Computed values

formula  space group  case  functional  mean distance from Na to 6 O neighbours (for the defect's Na) [Å]  net spin moment [μB]
bixbyite In2O3  Ia-3  Na on In's site, charge -2, S6 symmetry  r2SCAN meta-GGA  2.333  0